ωB97X-D3(BJ) gives gaseous IrBr2⁻ (triplet, anion of: iridium dibromide) a vibrational zero-point energy of 0.036 eV.
ωB97X-D3(BJ) predicts that gaseous GeCl(OEt)⁺ (doublet, cation of: chloro(ethoxo)germanium) has a vibrational zero-point energy of 1.953 eV.
ωB97X-D3(BJ) predicts that gaseous PdCl2⁺ (quartet, cation of: palladium dichloride) has a vibrational zero-point energy of 0.049 eV.
ωB97X-D3(BJ) gives gaseous YCl3(OH2) (name: aquatrichloroyttrium) a vibrational zero-point energy of 0.757 eV, a lowest harmonic frequency of 41 cm⁻¹ and a highest vibrational frequency in the harmonic approximation of 3892 cm⁻¹.
ωB97X-D3(BJ) predicts that gaseous TiOI (name: iodooxotitanium) has a vibrational zero-point energy of 0.089 eV.
ωB97X-D3(BJ) gives gaseous Se(NMe2) (name: (dimethylamido)selenium) a vibrational zero-point energy of 2.243 eV.
ωB97X-D3(BJ) gives gaseous SnMe3Ph⁺ (doublet, cation of: trimethyl(phenyl)tin) a vibrational zero-point energy of 5.396 eV.
ωB97X-D3(BJ) gives gaseous GeCl3(OCH2CF3)⁻ (doublet, anion of: trichloro(2,2,2-trifluoroethoxy)germane) a vibrational zero-point energy of 1.385 eV.
ωB97X-D3(BJ) gives gaseous AlH2(OSiH3) (name: dihydrido(siloxo)aluminium) a vibrational zero-point energy of 1.175 eV and a highest vibrational frequency in the harmonic approximation of 2248 cm⁻¹.
ωB97X-D3(BJ) predicts that gaseous CoMe(CO)3⁻ (doublet, anion of: tricarbonyl(methyl)cobalt) has a vibrational zero-point energy of 1.574 eV.
ωB97X-D3(BJ) predicts that gaseous BrF4⁺ (singlet, cation of: bromine tetrafluoride) has a vibrational zero-point energy of 0.292 eV, a lowest harmonic frequency of 157 cm⁻¹ and a highest vibrational frequency in the harmonic approximation of 792 cm⁻¹.
ωB97X-D3(BJ) gives gaseous BBr3(thf) (name: tribromo(tetrahydrofuran)boron) a vibrational zero-point energy of 3.472 eV.
ωB97X-D3(BJ) predicts that gaseous HfCpMe3 (name: (cyclopentadienyl)trimethylhafnium) has a vibrational zero-point energy of 5.104 eV.
ωB97X-D3(BJ) gives gaseous PClBr2⁻ (doublet, anion of: dibromochlorophosphine) a vibrational zero-point energy of 0.073 eV.
ωB97X-D3(BJ) predicts that gaseous GeCl3⁺ (singlet, cation of: trichlorogermyl radical) has a vibrational zero-point energy of 0.126 eV.
ωB97X-D3(BJ) gives gaseous Rh(CO)⁺ (triplet, cation of: carbonylrhodium) a vibrational zero-point energy of 0.202 eV.
ωB97X-D3(BJ) predicts that gaseous InH3(NHMe2) (name: (dimethylamine)trihydridoindium) has a vibrational zero-point energy of 3.102 eV.
ωB97X-D3(BJ) predicts that gaseous NbCl3⁺ (doublet, cation of: niobium trichloride) has a vibrational zero-point energy of 0.110 eV.
ωB97X-D3(BJ) predicts that gaseous TiCl(OH)⁺ (doublet, cation of: chloro(hydroxo)titanium) has a vibrational zero-point energy of 0.389 eV.
ωB97X-D3(BJ) predicts that gaseous THF⁺ (doublet, cation of: tetrahydrofuran) has a vibrational zero-point energy of 3.115 eV.
ωB97X-D3(BJ) predicts that gaseous GeF⁻ (triplet, anion of: fluorogermylidyne radical) has a vibrational zero-point energy of 0.032 eV and an ω_e of 513 cm⁻¹.
ωB97X-D3(BJ) gives gaseous TeI3⁺ (singlet, cation of: tellurium triiodide) a vibrational zero-point energy of 0.057 eV.
ωB97X-D3(BJ) gives gaseous LuBr⁺ (doublet, cation of: lutetium monobromide) a vibrational zero-point energy of 0.018 eV and an ω_e of 297 cm⁻¹.
ωB97X-D3(BJ) gives gaseous Mo(C6H6) (name: (benzene)molybdenum) a vibrational zero-point energy of 2.776 eV.